Calculated properties

According to transition-state theory on rev-vdW-DF2//r2SCAN+rVV10, the reaction [I]* + HfCp(NMe2)3 → NMe2* + [I]Hf(C5H5)(NMe2)2 (HfCp(NMe2)3 = (cyclopentadienyl)tris(dimethylamido)hafnium) at a full inhibitor layer of iodoethane (bound by EtI → C2H5* + I*; 1.7 per nm²), less one molecule per cell, on amorphous HfO₂ with 6.7×10¹⁴ OH/cm² (at a gas pressure of 10 Pa, in a 1.19 nm² simulation cell) (remark: not checked against measurements; one patch of a glass that a learned potential made; with estimated vibrations) has a base-10 logarithm of the unimolecular rate constant from the adsorbed state in s⁻¹ at 250 °C of -3.3.

According to harmonic transition-state theory on optB88-vdW//rev-vdW-DF2, Al–ligand bond cleavage in adsorbed Al(N(CH₃)₂)3Cl yielding surface-bound Al(N(CH₃)₂)2Cl and N(CH₃)₂ fragments on Al-terminated Al₃Ta(110) (remark: the same calculation in rev-vdW-DF2 missed its lab check on barriers; the barrier may be too low, as DFT didn't follow the whole path) has a log10 k_f(200 °C) in s⁻¹ of 9.8, a log10 k_f(300 °C) in s⁻¹ of 10.3, a log10 k_f(400 °C) in s⁻¹ of 10.7 and a log10 of the backward rate constant in site⁻¹ s⁻¹ at 300 °C and unit coverages of 1.5.

According to DFT (r2SCAN), HfO₂:Ce (Pca2₁, Ce on 37.5% of cation sites) (cell and ions relaxed to zero stress, single Hf₂₀Ce₁₂O₆₄ SQS cell) (remark: the polar phase is strongly distorted) has an a-axis lattice parameter of 5.362 Å, a lattice parameter b of 5.206 Å and a lattice parameter c of 5.228 Å.

At the HSE06 on r2SCAN geometries level, a Ga atom (bonded to 5 O and 1 H; to 5 O without the defect; 1.96 Å from the defect) at an O vacancy holding two H (charge 0; as two H on metals; the missing O was bonded to 1 Ga and 3 Zn; nearest metals Zn at 1.7 Å, Zn at 1.9 Å, Zn at 1.9 Å, Ga at 2.4 Å and In at 3.5 Å) in amorphous indium gallium zinc oxide with an atomic ratio of In:Ga:Zn = 1:2:1 (remark: such values missed their lab check; a learned potential made the glass; includes a lasting rearrangement of the glass) shows a ⁷¹Ga NMR quadrupolar coupling parameter C_Q of 23.8 MHz.

At the PBE0-D3(BJ)//ωB97X-D3(BJ) level, the gas-phase abstraction IrH(CO)4 + CH3 → Ir(CO)4 + CH4 (remark: the same calculation in ωB97M-V missed its lab check on activation energies; strong spin-orbit coupling is left out) shows a Δ‡H at 298 K (doublet PES, referenced to separated reactants) of -4.1 kJ/mol.

According to ωB97X-D3(BJ), gaseous CH2Br2⁻ (doublet, in loosely held pieces, anion of: dibromomethane) has a Hirshfeld charge q(C) of -0.14 e, a Hirshfeld atomic charge of each H of 0.04 e, a minimum Hirshfeld atomic charge q(Br) of -0.86 e, a Hirshfeld charge of the most positive bromine atom of -0.08 e, a Hirshfeld ρ_s(C) of 0.75 and a Hirshfeld spin population on each H atom of 0.04.

At the RPBE//r2SCAN+rVV10 level, the reaction Mg* + 2 F* + Ga(NMe2)3(g) → Mg vacancy + MgF(NMe2)(g) + GaF(NMe2)2(g) at a top Mg atom (originally bonded to 5 F) on MgF2(110) (1.58 nm² cell) (remark: r2SCAN+rVV10 missed its lab check on which materials etch) shows an overall reaction energy per removed atom of 4.89 eV.

At the HSE06-D3//r2SCAN+rVV10 level, GaF₃-adsorbed α-cristobalite SiO₂ (101) surface, 4.9 single silanol groups/nm² (non-dissociative adsorption, θ = 0.61 nm⁻²) (remark: the same calculation in r2SCAN+rVV10 missed its lab check) shows an E_ad (negative values indicate attraction to the surface) of -1.65 eV.

According to transition-state theory on PBE0-D3(BJ), the gas-phase reaction Ga(OEt)3 → GaH(OEt)2 + MeCHO (remark: not checked against measurements) has a base-10 logarithm of the high-pressure limiting rate constant (in s⁻¹) at 200 °C of -2.8, a base-10 logarithm of the high-pressure limiting rate constant (in s⁻¹) at 300 °C of 0.1 and a base-10 logarithm of the high-pressure limiting rate constant (in s⁻¹) at 400 °C of 2.2.

At the r2SCAN-D4//ωB97X-D3(BJ) level, gas-phase dissociative attachment (e + Ir(CO)(NH₃) → NH₃ + Ir(CO)⁻) (remark: not checked against measurements; includes a large, rough spin-orbit shift) shows a thermochemical onset at 0 K of 0.53 eV.

At the PBE0-D3(BJ)/SMD//B3LYP-D4 with no outer waters level, the aqueous half-reaction [MoO2Cl(OH)2]²⁻ + H2O + H⁺ + e⁻ ⇌ [MoCl(OH)5]²⁻ (remark: the same calculation in ωB97M-V/SMD missed its lab check; the method's mean absolute error on like measurements is 0.38 V) shows a standard electrode potential vs SHE of -0.38 V.

At the PBEsol on rescaled r2SCAN geometries level, a free-standing 0.21 nm thick (0001) film of elemental ruthenium (Ru) (space group P6₃/mmc, hexagonal) (thickness of 1 atomic plane) (remark: this method missed its lab check on elements' work functions) shows a Φ of 5.51 eV.